Computed values

With DFT-PBE, we obtain for Cs5RbBr6 (P2/m, monoclinic) (-2.4% uniaxial strain along [100]) a lattice parameter a of 9.519 Å, a b-axis length of 4.375 Å, a unit-cell parameter c of 12.48 Å, a crystallographic density D_x of 4.141 g/cm^3, a mean nearest-neighbour distance of 3.702 Å and a d_min(Br–first shell) of 3.654 Å.

Calculations on LaBiCr2O6 (R3, rhombohedral) (at 5 GPa) with DFT-PBE yield a lattice parameter a of 5.517 Å, a unit-cell parameter c of 13.20 Å, a crystallographic density D_x of 7.848 g/cm^3, a mean nearest-neighbour distance of 2.052 Å and an average distance from the Bi site to its 6 nearest neighbors of 2.430 Å.

Calculations on InGaAlP3 (Cm) (+1.5% biaxial strain in the (100) plane) with DFT-PBE yield a lattice parameter a of 13.20 Å, a b-axis length of 4.050 Å, a unit-cell parameter c of 5.745 Å, a crystallographic density D_x of 3.658 g/cm^3, a mean nearest-neighbour distance of 2.420 Å and a d_min(Ga–first shell) of 2.392 Å.

With DFT-PBEsol, we obtain for BaSrZr2O6 (Amm2, orthorhombic) a lattice parameter a of 8.307 Å, a b-axis length of 5.877 Å, a unit-cell parameter c of 5.895 Å, a crystallographic density D_x of 5.809 g/cm^3 and a mean nearest-neighbour distance of 2.205 Å.

With DFT-PBEsol, we obtain for wurtzite HgTe a lattice parameter a of 4.609 Å, a unit-cell parameter c of 7.561 Å, a crystallographic density D_x of 7.835 g/cm^3, a mean nearest-neighbour distance of 2.825 Å and a shortest distance between mercury and a neighbouring atom of 2.825 Å. In experiments on HgTe (zincblende, F-43m), the density is 8.2 g/cm³.

With DFT-PBEsol, we obtain for Te11Se (C2, monoclinic) (-2% biaxial strain in the (001) plane) a lattice parameter a of 14.73 Å, a b-axis length of 8.756 Å, a unit-cell parameter c of 5.786 Å, a crystallographic density D_x of 6.603 g/cm^3, a mean nearest-neighbour distance of 2.840 Å and a d_min(Te–first shell) of 2.697 Å.

With rev-vdW-DF2, we obtain for Sb4Se3Te3 (C2/m, monoclinic) a lattice parameter a of 19.80 Å, a b-axis length of 4.189 Å, a unit-cell parameter c of 7.259 Å, a crystallographic density D_x of 6.146 g/cm^3, a mean nearest-neighbour distance of 2.915 Å and a lattice parameter β (conventional cell) of 96.63 degrees.

Calculations on 2H β-GaSe (-1.5% biaxial strain in the (0001) plane) with PBE+D3(BJ) yield a lattice parameter a of 3.720 Å, a unit-cell parameter c of 16.09 Å, a crystallographic density D_x of 5.122 g/cm^3, a mean nearest-neighbour distance of 2.458 Å, a d_min(Ga–first shell) of 2.449 Å and a longest center-to-vertex distance in the Ga coordination polyhedron of 2.467 Å. As measured, unstrained GaSe (hexagonal, P63/mmc) has a density of 5.03 g/cm³. As measured, unstrained GaSe (β (GaS type), P63/mmc) has a = 3.755 Å (β assignment uncertain).

Calculations on MoVS2Se2 (P3m1, trigonal) (+1.5% biaxial strain in the (0001) plane) with PBE+D3(BJ) yield a lattice parameter a of 3.262 Å, a unit-cell parameter c of 12.05 Å, a crystallographic density D_x of 5.516 g/cm^3, a mean nearest-neighbour distance of 2.427 Å, a d_min(S–first shell) of 2.352 Å and a longest center-to-vertex distance in the S coordination polyhedron of 2.413 Å.

Calculations on CoNiGeSi (Pmm2, orthorhombic) with DFT-PBEsol yield a lattice parameter a of 2.974 Å, a b-axis length of 3.344 Å, a unit-cell parameter c of 4.754 Å, a crystallographic density D_x of 7.668 g/cm^3, a mean nearest-neighbour distance of 2.352 Å and a d_min(Co–first shell) of 2.328 Å.

With DFT-PBE, we obtain for RuNi6Al (P4/mmm, tetragonal) a lattice parameter a of 5.066 Å, a unit-cell parameter c of 3.611 Å, a crystallographic density D_x of 8.606 g/cm^3 and a mean nearest-neighbour distance of 2.532 Å.

Calculations on ScAlN2 (R-3m, rhombohedral) with DFT-PBEsol yield a lattice parameter a of 3.032 Å, a unit-cell parameter c of 14.68 Å, a crystallographic density D_x of 4.261 g/cm^3, a mean nearest-neighbour distance of 2.111 Å, a d_min(N–first shell) of 2.085 Å and a longest center-to-vertex distance in the N coordination polyhedron of 2.189 Å.

Calculations on K2CaH2Br2 (P4/mmm, tetragonal) with r2SCAN+D3(BJ) yield a lattice parameter a of 4.510 Å, a unit-cell parameter c of 9.772 Å, a crystallographic density D_x of 2.340 g/cm^3 and a mean nearest-neighbour distance of 2.693 Å.

Calculations on VPtNi (Imm2, orthorhombic) (+2% uniaxial strain along [100]) with DFT-PBEsol yield a lattice parameter a of 2.705 Å, a b-axis length of 3.563 Å, a unit-cell parameter c of 7.929 Å, a crystallographic density D_x of 13.24 g/cm^3, a mean nearest-neighbour distance of 2.568 Å and a d_min(V–first shell) of 2.554 Å.

With DFT (LDA), we obtain for MnNiP (P-62m, hexagonal) (-1.5% biaxial strain in the (0001) plane) a lattice parameter a of 5.637 Å, a unit-cell parameter c of 3.431 Å, a crystallographic density D_x of 7.629 g/cm^3, a mean nearest-neighbour distance of 2.189 Å, a d_min(Mn–first shell) of 2.266 Å and a longest center-to-vertex distance in the Mn coordination polyhedron of 2.624 Å.

Calculations on Pt3Zn3Sb2 (Pmm2, orthorhombic) with DFT-PBEsol yield a lattice parameter a of 4.843 Å, a b-axis length of 6.164 Å, a unit-cell parameter c of 4.539 Å, a crystallographic density D_x of 12.56 g/cm^3 and a mean nearest-neighbour distance of 2.627 Å.